Calculated properties

Ce3Te4 (space group I-43d, cubic) | MACE-MPA-0 (machine-learned potential) | heat of formation: -1.42 eV/atom; vs measured: formation enthalpy -1140 kJ/mol (calorimetry)
PtCo3Ag3Cu (space group P-4m2, tetragonal) | OFR2 (remark: doubtful: it includes the strain energy of another functional's geometry) | heat of formation: 0.29 eV/atom